Simulation summary

double perovskite O6SbSmSr2, samarium on the strontium site by DD-RSH-CAM (remark: 4f levels left out) -> ε(−/+) − Ev 5.73 eV, Ec − ε(−/+) 1.44 eV
rhombohedral AlAsSeZn (No. 160), selenium vacancy by DD-RSH-CAM (remark: further charges may be stable) -> ε(0/2+) − Ev 1.19 eV, Ec − ε(0/2+) 1.65 eV, ε(2−/0) − Ev 2.28 eV, Ec − ε(2−/0) 0.56 eV
BiCoSe (P213), Br on Se's site by r2SCAN with HSE06 band edges -> ε(0/+) − Ev 0.79 eV, Ec − ε(0/+) 0.03 eV
chalcopyrite CdP2Sn, cadmium vacancy by HSE06 (remark: further charges may be stable) -> ε(+/2+) − Ev 0.37 eV, Ec − ε(+/2+) 0.83 eV, ε(2−/+) − Ev 0.53 eV, Ec − ε(2−/+) 0.67 eV
orthorhombic AgS3SrY (No. 62), sulfur vacancy, Wyckoff position 4c at (0.12, 0.25, 0.87) by DD-RSH-CAM (remark: further charges may be stable) -> ε(0/2+) − Ev 1.07 eV, Ec − ε(0/2+) 1.83 eV
orthorhombic ClGaTe (No. 58), interstitial chlorine by HSE06 -> ε(−/+) − Ev 1.31 eV, Ec − ε(−/+) 1.72 eV
baddeleyite-type NNbO, nitrogen vacancy by r2SCAN with HSE06 band edges (remark: further charges may be stable) -> ε(+/3+) − Ev 1.47 eV, Ec − ε(+/3+) 1.29 eV
tetragonal ordered BeSe0.5S0.5 (No. 122), chlorine on the sulfur site by HSE06 -> ε(−/+) − Ev 3.40 eV, Ec − ε(−/+) 0.30 eV
rhombohedral MgO6PtSr3 (No. 167), magnesium vacancy by HSE06 -> ε(−/0) − Ev 0.67 eV, Ec − ε(−/0) 3.82 eV, ε(2−/−) − Ev 1.15 eV, Ec − ε(2−/−) 3.34 eV
HgZnS2 (Cm), Li on Zn's site, site 2a at 0.75 0 0.24 by HSE06 -> ε(−/+) − Ev 0.22 eV, Ec − ε(−/+) 1.30 eV
rhombohedral InS2Sc (No. 166), indium vacancy by r2SCAN with HSE06 band edges -> ε(−/0) − Ev 0.00 eV, Ec − ε(−/0) 0.83 eV
monoclinic HfO2 (No. 14), calcium on the hafnium site adjacent to magnesium on the hafnium site by HSE06 (remark: the host may rearrange around Ca_Hf–Mg_Hf(-2); Ca_Hf–Mg_Hf(-4) may not be converged) -> ε(4−/2−) − Ev 2.06 eV, Ec − ε(4−/2−) 3.62 eV
tetragonal BeHgTe2 (No. 122), iodine on the tellurium site by r2SCAN+rVV10 with HSE06 band edges -> ε(−/+) − Ev 1.72 eV, Ec − ε(−/+) 0.19 eV
monoclinic ordered Cd0.5Zn0.5Te (No. 8), aluminum on the zinc site, Wyckoff position 2a (0.75, 0, 0.42) by HSE06 -> ε(0/+) − Ev 1.82 eV, Ec − ε(0/+) 0.02 eV
CaZnF4 (I41/a), Ca on Zn's site by r2SCAN with HSE06 band edges -> ε(0/+) − Ev 1.74 eV, Ec − ε(0/+) 6.01 eV
orthorhombic AsInS3 (No. 36), fluorine on the sulfur site, Wyckoff position 4a (0, 0.41, 0.32) by r2SCAN+rVV10 with HSE06 band edges -> ε(−/+) − Ev 1.03 eV, Ec − ε(−/+) 0.46 eV
wurtzite GaN, carbon on the nitrogen site adjacent to cadmium on the gallium site by r2SCAN -> ε(−/2+) − Ev 0.42 eV, ε(2−/−) − Ev 1.79 eV
cubic AlSb (No. 216), oxygen on the antimony site by r2SCAN+rVV10 with HSE06 band edges (remark: further charges may be stable) -> ε(−/+) − Ev 0.63 eV, Ec − ε(−/+) 1.13 eV
cubic MgO (No. 225), cobalt at an interstitial site by DD-RSH-CAM (remark: further charges may be stable) -> ε(2+/3+) − Ev 1.38 eV, Ec − ε(2+/3+) 7.19 eV, ε(+/2+) − Ev 5.05 eV, Ec − ε(+/2+) 3.52 eV, ε(0/+) − Ev 7.36 eV, Ec − ε(0/+) 1.21 eV
BeO (P42/mnm), Li on Be's site by HSE06 (remark: further charges may be stable) -> ε(−/0) − Ev 0.99 eV, Ec − ε(−/0) 8.15 eV
orthorhombic La4O8Si (No. 62), hydrogen at an interstitial site by r2SCAN with HSE06 band edges -> ε(−/+) − Ev 3.30 eV, Ec − ε(−/+) 2.40 eV
bixbyite O3Y2, manganese on the yttrium site, Wyckoff position 8a (0, 0, 0) by HSE06 -> ε(+/2+) − Ev 0.18 eV, Ec − ε(+/2+) 5.47 eV, ε(0/+) − Ev 1.84 eV, Ec − ε(0/+) 3.81 eV, ε(−/0) − Ev 2.60 eV, Ec − ε(−/0) 3.05 eV
tetragonal ordered AlSb0.5As0.5 (No. 115), oxygen on the arsenic site by r2SCAN+rVV10 with HSE06 band edges (remark: further charges may be stable) -> ε(−/+) − Ev 0.69 eV, Ec − ε(−/+) 0.64 eV
rhombohedral ordered Mg0.5Cd0.5Te (No. 160), cadmium on the tellurium site, Wyckoff position 3a (0, 0, 0.88) by HSE06 -> ε(+/2+) − Ev 1.16 eV, Ec − ε(+/2+) 1.06 eV, ε(0/+) − Ev 1.22 eV, Ec − ε(0/+) 1.00 eV, ε(−/0) − Ev 2.05 eV, Ec − ε(−/0) 0.17 eV